Calculated properties

When Au5V [P2/m, No. 10] is calculated with hybrid DFT (HSE06), the calculated band gap is 0.00 eV.
When the (110) facet of CdS2Zn [Pmn21, No. 31] (3.4 Å film) is calculated with hybrid DFT (HSE06), the calculated band gap is 3.39 eV.
When the (001) facet of marrite (AgAsPbS3) (3.6 Å film) is calculated with HSE12, the calculated band gap is 2.66 eV.
We ran DFT (r2SCAN) on the (11-20) facet of CrRbSe2 [P-3m1, No. 164] (7.6 Å film) and found that its calculated band gap is 0.41 eV.
We ran DFT (LDA) on the (100) facet of ClIPb [P4/nmm, No. 129] (11.8 Å film) and found that its calculated band gap is 2.29 eV.
When the (10-11) surface of SrMg2P2O8 [P-3] (11.8 Å film) is calculated with r²SCAN+rVV10, the calculated band gap is 4.85 eV.
When BrClHTl [Cm, No. 8] is calculated with hybrid DFT (HSE06), the calculated band gap is 4.22 eV.
When the (001) surface of FrRb2TaTe4 [I-42m] (9.2 Å film) is calculated with HISS, the calculated band gap is 2.36 eV.
We ran GW (G₀W₀@r²SCAN) on NaRhS2 [P-3m1, No. 164] and found that its calculated band gap is 1.75 eV.
When the (11-20) facet of S3Sc2Y [P-3m1, No. 164] (7.4 Å film) is calculated with hybrid DFT (HSE06), the calculated band gap is 0.00 eV.
When the (0001) surface of hexagonal K3Bi [P63/mmc] (5.4 Å film) is calculated with HISS+SOC, the calculated band gap is 0.35 eV.
When the (100) facet of Br2HK [I4/mcm, No. 140] (10.9 Å film) is calculated with hybrid DFT (HSE06), the calculated band gap is 5.60 eV.